Within HSE06, as a correction to r2SCAN+rVV10, a (112̄0)-oriented surface of CsAsF₆ in R3̄ is found to have a HSE06 ionisation potential (IP) of 11.08 eV and an electron affinity χ of the lowest-energy surface calculated with HSE06 of 2.67 eV.

A (110)-oriented surface of Ga₂TeS₂ in I4₁md was studied in HSE06, as a correction to r2SCAN+rVV10, where its HSE06 ionisation potential (IP) equals 6.02 eV and its electron affinity χ of the lowest-energy surface calculated with HSE06 equals 3.06 eV.

Within HSE06, as a correction to r2SCAN+rVV10, a (100)-oriented surface of γ-Mg₂GeO₄ is found to have a HSE06 ionisation potential (IP) of 10.00 eV and an electron affinity χ of the lowest-energy surface calculated with HSE06 of 4.72 eV.

The (0001) surface of 4H-SnS2 in P63mc was studied in HSE06, as a correction to r2SCAN+rVV10, where its HSE06 ionisation potential (IP) equals 7.21 eV and its electron affinity χ calculated with HSE06 equals 5.22 eV. As measured, SnS2 (P-3m1) has an ionisation energy of 6.54 eV and an electron affinity of 4.2 eV.

Within HSE06, as a correction to r2SCAN+rVV10, a (010)-oriented surface of CuAlTeS in Cc is found to have a HSE06 ionisation potential (IP) of 5.92 eV and an electron affinity χ of the lowest-energy surface calculated with HSE06 of 3.41 eV.

A (010)-oriented surface of Sr₂Ge in Pnma was studied in HSE06, as a correction to r2SCAN+rVV10, where its HSE06 ionisation potential (IP) equals 2.91 eV and its electron affinity χ calculated with HSE06 equals 2.17 eV.

Within HSE06, as a correction to r2SCAN+rVV10, a (111)-oriented surface of RbAlO₂ in Fd3̄m (remark: from the mean of two faces 0.8 eV apart; about 0.7 eV less on a face of like energy; the crystal distorts in a learned potential) is found to have a HSE06 ionisation potential (IP) of 5.51 eV and an electron affinity χ of the lowest-energy surface calculated with HSE06 of 0.30 eV.

Within HSE06, as a correction to r2SCAN+U+rVV10, a (100)-oriented surface of orthoferrite TbFeO₃ (remark: about 0.7 eV less on a face of like energy; 4f levels left out) is found to have a HSE06 ionisation potential (IP) of 6.87 eV and an electron affinity χ of the lowest-energy surface calculated with HSE06 of 3.23 eV.

Within HSE06, as a correction to r2SCAN, a (101̄0)-oriented surface of Na₂Sn₄O₉ in P3̄c1 is found to have a HSE06 ionisation potential (IP) of 6.32 eV and an electron affinity χ calculated with HSE06 of 2.84 eV.

A (010)-oriented surface of ZnZrNb₂O₈ in C2/c was studied in HSE06, as a correction to r2SCAN+rVV10, where its HSE06 ionisation potential (IP) equals 8.50 eV and its electron affinity χ of the lowest-energy surface calculated with HSE06 equals 3.64 eV.

Within HSE06, as a correction to r2SCAN+rVV10, a (0001)-oriented surface of Bi₄Te₃Se₃ in R3m (remark: from the mean of two unlike faces) is found to have a HSE06 ionisation potential (IP) of 4.93 eV and an electron affinity χ of the lowest-energy surface calculated with HSE06 of 4.54 eV.

Within HSE06, as a correction to r2SCAN+rVV10, the (10-11) surface of K4Hf5O12 in P-3m1 (remark: about 0.7 eV more on a face of like energy) is found to have a HSE06 ionisation potential (IP) of 5.84 eV and an electron affinity χ of the lowest-energy surface calculated with HSE06 of 1.12 eV.